Computed values

* wurtzite GaN with B on 16.7% of the cation sites, (0001) film at +3% biaxial strain, one quasi-random Ga40B8N48 cell, single domain: LDA (remark: not checked against measurements) piezoelectric constant e33 1.17 C/m², piezoelectric constant e31 -0.04 C/m², piezoelectric constant e15 -0.07 C/m², piezoelectric constant e31,f of a clamped film -0.32 C/m²
* GaN (wurtzite), Ca content 8.33% and Si content 8.33% of cation sites, fully relaxed, single Ga40Ca4Si4N48 SQS, single domain: r²SCAN (remark: not checked against measurements) piezoelectric constant e33 0.73 C/m², piezoelectric constant e31 -0.37 C/m², piezoelectric constant e15 -0.31 C/m², piezoelectric constant e31,f of a clamped film -0.59 C/m²